{"compound": "MgVIr4Ga2", "space_group": "P4/mmm", "method": "DFT-PBEsol", "magnetic moment [μB per atom]": 0.1}
{"compound": "HfTiNi2Si2", "space_group": "Amm2", "method": "PBEsol+DMFT", "largest lasting moment of a d shell in the paramagnet [μB]": 0.103, "largest instantaneous moment of a d shell [μB]": 1.624, "mass enhancement of the quasiparticles": 1.157}
{"compound": "C2H6Hg", "space_group": "P2_1/c", "system": "at 2 GPa", "method": "PET-OMat-S+D3(BJ) (machine-learned potential)", "volume [Å³ per atom]": 9}
{"compound": "MgCoO2", "space_group": "P4/mmm", "method": "TM", "remark": "not the ground state", "density of states within about 0.4 eV of the Fermi level [states/eV per atom]": 0.533, "spin polarisation near the Fermi level [%]": -41.83, "largest spin moment on one atom [μB]": 2.170}
{"compound": "krypton", "space_group": "Im-3m", "system": "at 2 GPa", "method": "rVV10", "electron effective mass [electron masses]": 0.38, "observed": "Kr (solid, Fm-3m) at ambient pressure: electron mass = 0.5 m_e (from Wannier series of methyl iodide impurity, impurity absorption spectra)"}
{"compound": "MoPt2", "space_group": "Immm", "system": "-1% biaxial strain in the (010) plane", "method": "PBEsol+DMFT", "largest lasting moment of a d shell in the paramagnet [μB]": 0.093, "largest instantaneous moment of a d shell [μB]": 1.782, "mass enhancement of the quasiparticles": 1.079}
{"compound": "Pt7Ge", "space_group": "Fm-3m", "method": "PET-OMat-S (machine-learned potential)", "shear modulus (Hill average) [GPa]": 34.03, "Young's modulus (Hill average) [GPa]": 97.07, "elastic constant C11 [GPa]": 244.0, "elastic constant C12 [GPa]": 206.2, "elastic constant C44 [GPa]": 50.46, "Poisson's ratio (Hill average)": 0.426}
{"compound": "La6In2N", "space_group": "Fm-3m", "method": "AM05", "density of states within about 0.2 eV of the Fermi level [states/eV per atom]": 0.918}
{"compound": "alpha-cristobalite silica", "space_group": "P4_12_12", "system": "+2.25% shear strain between [001] and [100]", "method": "mBEEF", "electron effective mass [electron masses]": 0.56, "observed": "SiO2 (amorphous): electron mass = 0.5 m_e (film, tunnelling effective mass, thermally grown thin oxide, Fowler-Nordheim tunnelling)"}
{"compound": "Co3CuAl4", "space_group": "P3m1", "system": "on the lattice of Co3CuIn4", "method": "r²SCAN+rVV10", "remark": "doubtful: a control may not isolate what it is meant to, or may not be quite as described", "magnetic moment [μB per atom]": 0.6}
{"compound": "CsZnIrCl6", "space_group": "P312", "method": "DFT-HSE06", "calculated band gap [eV]": 3.9}
{"compound": "BaPbHgO2Br2", "space_group": "Cm", "method": "DFT-HSE06", "calculated smallest direct gap [eV]": 3.904, "shear modulus (Hill average) [GPa]": 13.62, "Young's modulus (Hill average) [GPa]": 35.34, "Poisson's ratio (Hill average)": 0.297, "longitudinal speed of sound in a polycrystal [km/s]": 2.629, "transverse speed of sound in a polycrystal [km/s]": 1.412}
{"compound": "Ba2In2P2O", "space_group": "I4/mmm", "method": "MACE-MPA-0 (machine-learned potential)", "volume [Å³ per atom]": 26}
{"compound": "CoN2", "space_group": "P21/c", "system": "on the lattice of IrN2", "method": "SCAN+rVV10", "magnetic moment [μB per atom]": 0.4}
{"compound": "dhcp palladium", "space_group": "P6_3/mmc", "method": "DFT-r2SCAN", "density of states within about 0.2 eV of the Fermi level [states/eV per atom]": 2.108, "mean Fermi velocity [10⁵ m/s]": 2.387}
{"compound": "La6Co2Pd", "space_group": "P-31m", "method": "SevenNet-0 (machine-learned potential)", "remark": "doubtful: it relaxed to a cell whose proportions differ from the given one's by over 8%", "elastic constant C11 [GPa]": 31.60, "elastic constant C12 [GPa]": 32.42, "elastic constant C13 [GPa]": 26.34, "elastic constant C33 [GPa]": 40.59, "elastic constant C44 [GPa]": 4.37}